First-principles data

We ran DFT (r2SCAN) on CsSrPd3Sb3 (C2/m) and found that its formation energy per atom is -0.71 eV/atom.
When calcium on the hydrogen-passivated, 1-atomic-plane-thick silicon film on the (110) face of GaP is calculated with PBE, the electron injection barrier is 1.09 eV, the log10 DOS at mid-gap is 13.83 per eV and cm², the W_sep is 2.08 J m⁻² and the slope parameter S is 0.20.
When F6SbTl (R-3) is calculated with optB86b-vdW, the average volume per atom is 16.3 A^3/atom.
We ran DFT (r2SCAN) on Na3O3Sb (I-43m) and found that its theoretical bandgap energy is 3.41 eV.